Task: estimate the DFT (PBEsol) result for the Pb(In) defect in InAl2As3 in #31 (on 1 of 4 sublattice sites) (remark: doubtful).
Answer: substitution energy 1.25 eV

Task: estimate the vdW-DF result for Hf2Ti4BiSb in #2 (remark: doubtful: it includes the strain energy of another functional's geometry).
Answer: energy of mixing from HfTi2Sb and HfTi2Bi in the Cmcm structure 4.815 meV/atom

Q: What does DFT (PBEsol) give for the neutral H(i) defect in KNa2Ag3P2 in #166 (simulation box of 32 atoms)?
A: The calculated widest gap near the Fermi level is 0.336 eV and the calculated gap between filled and empty levels is 0.000 eV.

Q: What does DFT (PBEsol) give for a Co4Cu(110) slab in #87 (11.7 Å thin film)?
A: The surface energy is 3.03 J/m².

Task: estimate the r2SCAN meta-GGA result for a EuHg(110) slab in #221 (5.4 Å thin film).
Answer: work function 2.88 eV

Q: What does HSE06 hybrid DFT give for the neutral V(Co) defect in Rb2Co2NiS4 in #69 (simulation box of 36 atoms) (remark: doubtful)?
A: The calculated widest gap near the Fermi level is 1.389 eV.

Task: estimate the r2SCAN meta-GGA result for the (101) surface of IrNiCu4 in P4/mmm (10.1 Å film).
Answer: density of states within about 0.2 eV of the Fermi level 0.807 states/eV per atom

Task: estimate the DFT-LDA result for Si6CGe5 in Pm.
Answer: density of states within about 0.4 eV of the Fermi level 0.076 states/eV per atom

Task: estimate the SevenNet-0 (machine-learned potential) result for the Cl(O) defect in BaCu2O4 in #88 (on 1 of 16 sublattice sites).
Answer: substitution energy 0.48 eV

Task: estimate the r2SCAN meta-GGA result for the neutral Rh(Sc) defect (site 3 of 3) in Sc5Rh4Sn in #123 (simulation box of 40 atoms).
Answer: density of states within about 0.4 eV of the Fermi level 0.430 states/eV per atom

Task: estimate the r2SCAN meta-GGA result for the F(O) defect (site 1 of 2) in Ba2Ir3O9 in #197 (on 1 of 18 sublattice sites).
Answer: density of states within about 0.4 eV of the Fermi level 0.509 states/eV per atom

Q: What does HSEsol give for a RuCuZn2(10-10) slab in #166 (7.7 Å thin film)?
A: The calculated band gap is 0.00 eV.

Task: estimate the HSE06 hybrid DFT result for MoCu2Ru2Ni3 in #25.
Answer: volume 12.3 Å³ per atom

Task: estimate the Tersoff (force field) result for the (0001) surface of BeO in P63/m (4.1 Å film).
Answer: surface energy 0.62 J/m²

Q: What does HSE06 hybrid DFT give for FeCo5Ga6 in #71?
A: The density of states within about 0.4 eV of the Fermi level is 0.161 states/eV per atom.

Q: What does MS2 give for InGa4AlAs2N4 in #1 (remark: doubtful: it includes the strain energy of another functional's geometry)?
A: The energy of mixing from InGa4AlN6 and InGa4AlAs6 in the P3 structure is 116.0 meV/atom.